Computed values

MnPdTe4 in C2/m, monoclinic | r2SCAN+rVV10 | net magnetic moment 0.00 μB per atom
Ti3B4C in P6_3/mmc, hexagonal | r²SCAN | bulk modulus 257 GPa
LiMg2Mn3O8 in Cm, monoclinic | r2SCAN+U (remark: the magnetic order is undecided) | largest atomic moment 3.33 μB | magnetisation 0.82 T | lead of parallel spins over the best other order 0.0 meV per magnetic atom
EuCrO3 in Pm-3m, cubic | GGA-PBE | net magnetic moment 1.28 μB per atom